Calculated properties

We ran PBEsol on InZr4O2S (P-6m2, hexagonal) and found that its ΔH_f is -1.7 eV atom⁻¹.